According to RPBE//rev-vdW-DF2, splitting of chemisorbed MoOI₂ into adsorbed MoI₂ and an oxygen adatom on Si-terminated Mo₃Si(110) (remark: the saddle has no imaginary mode on a rigid slab) has an intrinsic activation energy of the surface step, from the adsorbed reactant of 0.84 eV. According to r2SCAN+rVV10, a 5-atom Cu cluster on TiN(111), with a full layer of O in the places of the next N, and H on one O in three (lowest flat-lying form) (remark: an idealized termination; the flat form isn't level) has a r_min(Cu-Cu) within the cluster of 2.27 Å, a min. distance to a surface oxygen atom of 1.91 Å, a sum of the Bader charges of the cluster atoms of 0.83 e, a ms of the cluster (Hirshfeld, net) of 0.0 μ_B and an energy to detach the cluster from the support with its shape held frozen (positive if bound) of 3.54 eV. At the r2SCAN+rVV10 level, the band of the symmetric As-H stretch of AsH2 bonded to Ge (one mode per cell) at the reacting site after the step AsH3(g) → AsH2* + H* (at the two atoms of one dimer (bare Ge and bare Ge)) on Si(001)-(2×1):H surface (termination intact outside the sites involved) (2.4 nm² cell) (remark: not checked against measurements; this method's intensities are noisy on Si and Ge, and weak ones by twofold or more; the product may have lower forms) shows a surface-normal component of the infrared intensity per cell of 0.1 km/mol. According to transition-state theory with Eckart tunneling on PW6B95-D3(BJ)//ωB97X-D3(BJ), the gas-phase oxygen atom transfer reaction MoI₄ + N₂O → MoOI₄ + N₂ (remark: the same calculation in ωB97M-V missed its lab check on rates; spin-contaminated; needs a change of spin, so may be far slower; a path in another spin may be far faster) has a decadic logarithm of the infinite-pressure rate coefficient in cm³ s⁻¹ molecule⁻¹ for the singlet route at 100 °C of -31.3, a decadic logarithm of the infinite-pressure rate coefficient in cm³ s⁻¹ molecule⁻¹ for the singlet route at 200 °C of -27.7, a decadic logarithm of the infinite-pressure rate coefficient in cm³ s⁻¹ molecule⁻¹ for the singlet route at 300 °C of -25.1 and a decadic logarithm of the infinite-pressure rate coefficient in cm³ s⁻¹ molecule⁻¹ for the singlet route at 400 °C of -23.2. According to r2SCAN meta-GGA, the Σ3 (22-1)//(001) asymmetric [1-10] tilt grain boundary in cubic diamond C (remark: from thin grains and few k-points, so it can be tenths of an eV off; the two grains' band edges are offset, which narrows the gap; a lower structure may exist) has a highest occupied level minus bulk valence band maximum of -0.08 eV and a lowest empty level referenced to the bulk CBM of -2.54 eV. According to r2SCAN + a Boltzmann size-effect model, CaNiN (P4₂/mmc) ((110) top surface, current along [1-10], single crystal with fully diffuse surfaces) (remark: not checked against measurements; its bulk resistivity comes from a calculation that missed its lab check) has a resistivity of a 5 nm wide square wire at 295 K of 24.5 μΩ·cm, a resistivity of a 10 nm wide square wire at 295 K of 13.6 μΩ·cm and a resistivity of a 20 nm wide square wire at 295 K of 7.98 μΩ·cm. At the DFT (PBEsol) level, Ir-site Mg impurity at the edge dislocation (b = 1/2⟨110⟩) in Ir (Fm-3m) (Burgers vector 1/2⟨110⟩, line along ⟨112⟩, glide plane (111), one defect per 9.4 Å of line) shows a Mg nearest-neighbour distance in bulk of 2.72 Å and a Löwdin atomic charge on Mg (bulk) of 1.16 e. At the PBE0-D3(BJ) on r2SCAN+rVV10 geometries level, one CH4 molecule in amorphous SiBCN network in which 8% of the atoms are hydrogen (simulation cell Si₂₈B₂₄N₅₄C₈H₁₀) (at one cell's bottleneck, in a ring of 8 Si, 3 B and 11 N atoms, centred 1.61 Å from the nearest atom of the undisturbed glass, closest contact H to H 1.89 Å) (remark: not checked against measurements; the glass is a bond-switching model; for the intact gas, which may also react with the glass; counted from a lower form of the glass) shows an activation energy for diffusion, from the most stable site to the top of the easiest path through the glass of 2.12 eV. According to DFT-LDA, wurtzite Al₀.₆₇Sc₀.₃₃N co-doped with Zn (4.17% of cation sites) and Ti (4.17% of cation sites) (stress-free, one quasi-random Al28Sc16Ti2Zn2N48 cell, single domain) (remark: not checked against measurements) has an elastic constant C11 of 300 GPa, an elastic constant C12 of 161 GPa, an elastic constant C13 of 143 GPa, an elastic constant C33 of 167 GPa and an elastic constant C44 of 98 GPa. According to ωB97M-V/SMD//B3LYP-D4 with no outer waters, [Mn(NH₃)(OH)(H₂O)₄]+ in aqueous media (octahedral, sextet) has an E(HOMO) of -8.497 eV, a LUMO energy (may be a diffuse state) of 0.451 eV, a continuum-model energy of solvation of -350.1 kJ/mol and a dipole moment (origin at the center of mass) of 9.05 D. At the ωB97M-V//r2SCAN+rVV10 level, HF adsorbed on α-cristobalite SiO₂(101) with 4.9 F per nm² (coverage 0.61 per nm², intact) (remark: not checked against measurements) shows an adsorbate binding energy Eb (more negative = stronger binding) of -0.22 eV. According to ωB97X-D3(BJ), gaseous Si(O)(NH2)3 has a permanent dipole moment of 2.33 D. According to scalar-relativistic LDA, a homonuclear pair of neutral antimony atoms in isolation (lowest electronic state found, relative to the separate atoms) (remark: not checked against measurements) has a two-body interaction energy at 0.35 Å separation of 9489.2 eV, a two-body interaction energy at 0.4 Å separation of 6629.8 eV, a two-body interaction energy at 0.45 Å separation of 4813.5 eV, a two-body interaction energy at 0.5 Å separation of 3568.3 eV, a two-body interaction energy at 0.6 Å separation of 2018.5 eV and a two-body interaction energy at 0.7 Å separation of 1180.4 eV. At the r2SCAN meta-GGA level, a Si dangling bond (backed by two O and one Si) near the interface of SiO2 on Si0.75Ge0.25(110) strained to Si (1.4 Å into the amorphous SiO2 from interface 1, total charge 0, reaction: Si• + NH3 → Si-NH2 + H) (remark: one path at one site in one model; the released atom ends up bonded, not free; an end point may not be fully relaxed; more than one step, with one saddle converged; not checked against measurements) shows an apparent reaction barrier measured from the isolated neutral dangling bond and gaseous NH₃ of 0.42 eV. At the LAK on r2SCAN geometries level, an O atom (bonded to 1 Ga and 3 Zn at 1.90 to 2.08 Å) in low-density a-InGaZnO₄ (ρ = 5.53 g/cm³) (defect-free, quenched sample 3) (remark: such values missed their lab check; a learned potential made the glass) shows a NQCC C_Q for ¹⁷O of 1.60 MHz. According to PBEsol ΔSCF on HSE06 geometries, an O atom (bonded to 2 Si at 1.62 to 1.63 Å with an angle of 149°; 3.3 Å from the defect's centre; 0.6 Å into the amorphous SiO2 from the interface) at a Si dangling bond (backed by three Si, a centre of the Pb family) (charge 0; spin moment 1 μB; 1.1 Å into the Si from the interface) in a stack of SiO2 on Si(001) (model 2) (remark: atoms' shifts narrowly missed their lab check; one small model of the interface; the mean of any spin-split line) has an O 1s binding energy shift relative to the average inside the defect-free amorphous SiO₂ of -1.06 eV. According to rev-vdW-DF2, Ta(OMe)5 adsorbed on bare Cu(111) (coverage 0.67 per nm², intact) has a minimum Ta-Cu distance between adsorbate Ta and surface Cu of 2.85 Å. According to ωB97M-V//PBE0-D3(BJ), the gas-phase reaction Zn(acac)2 + NH3 → Zn(NH2)(acac) + Hacac (acac: acetylacetonato) (remark: not checked against measurements) has a ΔH_298K for the reaction of 112.3 kJ/mol, a ΔGr at 298 K and 1 bar of 94 kJ/mol, a ΔGr at 500 K and 1 bar of 81 kJ/mol and a ΔGr at 700 K and 1 bar of 67 kJ/mol. At the PBE0-D3(BJ)/SMD//B3LYP-D4 level, the wet-etch step in which HBr in water breaks the Ta-O bond of the Ta₂O₅ cluster model TaO(OH)₂-OTaO(OH)₂ (3 further explicit waters, etchant at 1 mol/L, its parts already together, a path on which the metal first binds the new group) (remark: this method missed its lab check; the change with temperature is unreliable; the metal has fewer neighbors than in many solids, so may react far more easily than its film; the metal may hold too few waters; ωB97M-V's barriers on metals are below measured ones; forms with a further bridge, which can be much lower, were left out) shows a log10(k_Eyring/s⁻¹) per bond at 80 °C with 1 mol/L pre-associated etchant of 4.4. At the r2SCAN on HSE06 geometries level, the V_Si–V_O pair in HfSiO₄ (I4₁/amd) (charge -1, spin 1/2, about C1 symmetry, nucleus: Hf with 8 O at 1.92 to 2.37 Å, 4.48 Å from the atom with the most spin) (remark: this charge is never the stable one) shows a N↑ − N↓ in the atom's Voronoi cell of 0.003 electrons. According to rev-vdW-DF2, EtNH2 adsorbed on bare NiSi(010), in the setting Pnma, whose b is the shortest axis (coverage 0.89 per nm², intact) (remark: the thin slab distorts; the surface is metastable, as it has a lower form) has a minimum N-Si distance between adsorbate N and surface Si of 1.96 Å. According to ωB97M-V//PBE0-D3(BJ), the gas-phase reaction MoCl(NH2)4 → Mo(NH2)4 + Cl has a ΔH_diss(298 K) of the bond of 319.9 kJ/mol, a ΔGr at 298 K and 1 bar of 286 kJ/mol, a ΔGr at 500 K and 1 bar of 263 kJ/mol and a ΔGr at 700 K and 1 bar of 240 kJ/mol. According to RPBE on rescaled rev-vdW-DF2 geometries, Ta in place of one Al atom 2.1 Å below the Al/Co-terminated CoAl(110) surface (remark: the same calculation in rev-vdW-DF2 missed its lab check on pure metals) has an energy to replace one aluminum atom with tantalum using the elemental solids as reservoirs of 0.24 eV and a ΔE_seg (this site minus the equivalent site at 4.1 Å depth) of -0.39 eV. According to DFT (PBEsol), Al-doped, O-deficient anatase TiO₂ (2 Al_Ti + 1 V_O in 8 f.u.) (lowest arrangement found, (001) film at -2% biaxial strain, space group P-1) (remark: not checked against measurements; the anatase cell is partly reconstructed; functionals give different forms of the anatase cell; its symmetry isn't settled) has a total-energy difference (strained minus stress-free cell) of 13.5 meV per formula unit and an average in-plane stress (tensile positive) of -3.9 GPa. According to RPBE//rev-vdW-DF2, HCOOH(a) → CHOH(a) + O(a) on the Mo(110) surface with a preadsorbed bromine density of 5.3 atoms/nm² (1.12 nm² cell) (remark: the layer rearranges into a higher form than its reference, and a lower one may exist; the barrier may be too high, as the path starts above the reactants' lowest state; the reactant is unbound in this method, so this means little) has an intrinsic activation energy of the surface step, from the adsorbed reactant of 0.28 eV. According to ωB97X-D3(BJ), gaseous MoH2Cl4 has a permanent dipole moment of 0.38 D. At the binary-encounter-Bethe (BEB) theory on Hartree-Fock orbitals with an ωB97M-V threshold level, gaseous CdBr2 (name: cadmium dibromide) (remark: not checked against measurements) shows an electron-impact total ionization cross section (TICS) at 12 eV of 0.538 Å², an electron-impact total ionization cross section (TICS) at 15 eV of 2.66 Å², an electron-impact total ionization cross section (TICS) at 20 eV of 5.55 Å², an electron-impact total ionization cross section (TICS) at 30 eV of 9.00 Å², an electron-impact total ionization cross section (TICS) at 50 eV of 11.6 Å² and an electron-impact total ionization cross section (TICS) at 70 eV of 11.9 Å². At the transition-state theory on optB88-vdW//r2SCAN+rVV10 (no better than guessing on published processes) level, the initial uptake of bis(acetylacetonato)dioxomolybdenum after the inhibitor aniline (100 Pa; a full layer wherever it stays) on bare Mo(110) against amorphous Si₃N₄ having 4.3 NH₂ and 4.3 NH sites per nm² (precursor at 10 Pa) (remark: r2SCAN+rVV10 missed its lab check on sticking probabilities; first steps on ideal surfaces, not a film's selectivity; one patch of a glass that a learned potential made; the slab has a lower form; this approach missed its lab check on selectivity; uptake on Mo(110) is rough; uptake on Si3N4 may be too low) shows a decadic logarithm of the uptake rate ratio r(Mo(110))/r(Si₃N₄) at 250 °C of -5.3. According to r2SCAN meta-GGA, an In atom (bonded to 6 O at 2.10 to 2.34 Å) in amorphous In-Ga-Zn-O (In:Ga:Zn = 2:1:1) (defect-free, quenched sample 2) (remark: such values missed their lab check, which had only other elements; a learned potential made the glass) has a C_Q(¹¹⁵In) of -103 MHz and a quadrupolar asymmetry parameter ηQ of 0.44. According to r2SCAN+rVV10, Ga-substituted wurtzite Al₀.₇₅Sc₀.₂₅N (8.33% cation-site substitution) ((0001) film at -1% biaxial strain, one quasi-random Al32Sc12Ga4N48 cell) (remark: the same calculation in HSE06 missed its lab check) has a calculated band-gap energy (counting any defect levels) of 4.09 eV. At the ωB97M-V//r2SCAN+rVV10 level, the reaction O-H* + HfCp(NMe2)3 → O-Hf(C5H5)(NMe2)2* + HNMe2 (HfCp(NMe2)3 = (cyclopentadienyl)tris(dimethylamido)hafnium) at a full inhibitor layer of acetylacetone (enol) (bound by Hacac + OH* → C5H7O2* + H2O; 3.3 per nm²), less one molecule per cell, on amorphous HfO₂ surface with an OH density of 6.7 nm⁻² (1.19 nm² cell) (remark: not checked against measurements; a surface atom is drawn up, over an unknown barrier; one patch of a glass that a learned potential made) shows a reaction energy before product desorption, relative to the separated reactants of 0.00 eV and an energy of the separated products relative to the separated reactants of -0.30 eV. At the r2SCAN+rVV10//rev-vdW-DF2 level, CH₂CC on Ru(0001) with 3.9 preadsorbed CN per nm² (1.02 nm² cell) (remark: the same calculation in rev-vdW-DF2 missed its lab check on clean surfaces; the layer rearranges into a higher form than its reference, and a lower one may exist) shows a formation energy relative to CH₄(g) and H₂(g) of 3.77 eV and a shift in adsorption energy vs. the clean surface (positive if weaker) of 0.51 eV.